DFT results

the aqueous equilibrium [Au(C3H4N2)(H2O)]⁺ + C3H4N2 ⇌ [Au(C3H4N2)2]⁺ + H2O (ligand, in any protonation state: pyrazole) was studied in r2SCAN-D4/SMD//B3LYP-D4 with 12 explicit outer waters (remark: the same calculation in ωB97M-V/SMD missed its lab check; the method's mean absolute error on like measurements is 2.9 log units), where its log stability constant (log₁₀ K) at 25 °C equals 8.4.